Computed values

Task: estimate the LDA result for tetragonal YAlO₂S (P4mm, no. 99) (remark: without LO-TO splitting).
Answer: top zone-centre optical mode 648 1/cm

Task: estimate the WC result for orthorhombic Zn₄SSe₂Te (Pmm2, no. 25).
Answer: calculated lowest direct band-gap energy E_dir 1.086 eV

Task: estimate the r2SCAN result for trigonal cadmium mercury zinc sulfide CdHg₃Zn₂S₆ (P3m1, no. 156).
Answer: hole effective mass mh* harmonically averaged over directions 0.269 m_e

Task: estimate the r2SCAN result for monoclinic hafnium tin oxide HfSn₃O₈ (Pm, no. 6) (remark: without LO-TO splitting).
Answer: top zone-centre optical mode 761 1/cm

Task: estimate the optB88-vdW result for hexagonal Lu-Sn compound Lu₂Sn (P6₃/mmc, no. 194).
Answer: electronic DOS in a window of about ±0.2 eV centered on the Fermi energy 1.278 states/eV per atom

Task: estimate the r2SCAN result for hexagonal BeZn₂SeTe₂ (P6₃mc, no. 186) (at the lattice parameters of BeZn₂STe₂).
Answer: lowest q = 0 optical phonon frequency ν_opt (minus sign if imaginary) 29.17 1/cm

Task: estimate the PBEsol+SOC result for TiNb2Mn3 (P4/mmm).
Answer: total magnetic moment per atom 0.06 μB per atom

Q: What does HSE06+BSE give for orthorhombic ordered Mg₀.₇₅Cd₀.₂₅O (Pmmm, no. 47)?
A: The refractive index at 589 nm including excitonic effects is 1.976.

Task: estimate the r2SCAN result for rhombohedral ordered Ga₀.₄Al₀.₆P (R3m, no. 160).
Answer: volume per atom 20.4 A^3/atom

Q: What does PBEsol give for trigonal barium cadmium oxide BaCdO₂ (P3₁21, no. 152) (at the lattice parameters of BaZnO₂)?
A: The calculated band gap Eg is 2.00 eV.

Q: What does PBEsol give for TiAl4 (I4/m)?
A: The basal-plane resistivity due to electron-phonon scattering at room temperature is 27.21 μΩ·cm, the ρc (phonon-limited, 300 K) is 54.81 μΩ·cm, the electron-phonon mass enhancement parameter λ is 0.616 and the conduction-electron mean free path at room temperature is 4.538 nm.

Q: What does revTPSS give for tetragonal cesium lead hydride Cs₂PbH₄ (I4/mmm, no. 139)?
A: The E_f is 0.00 eV/atom.

Task: estimate the MACE-MPA-0 (machine-learned potential) result for trigonal calcium cobalt oxide CaCo₂O₆ (P3̄1m, no. 162) (remark: doubtful: it relaxed to a cell whose proportions differ from the given one's by over 8%).
Answer: G_VRH 36.72 GPa, Hill Young's modulus EH 98.13 GPa, single-crystal elastic constant C11 172.7 GPa, single-crystal elastic constant C12 95.52 GPa, single-crystal elastic constant C13 61.60 GPa and single-crystal elastic constant C33 133.9 GPa

Task: estimate the r2SCAN result for CaFeOS (Cmc21).
Answer: highest phonon frequency at q = 0 for the cell used in the calculation 670.8 1/cm and maximum site-projected spin moment 3.095 Bohr magnetons

Task: estimate the HISS+SOC result for monoclinic BeIn₂SnAs₂P₂ (C2, no. 5) (at a pressure of 1 GPa).
Answer: volume per atom 23.1 A^3/atom

Q: What does r2SCAN give for TiZrSn2Bi2 (P4mm)?
A: The electronic DOS in a window of about ±0.2 eV centered on the Fermi energy is 0.496 states/eV per atom.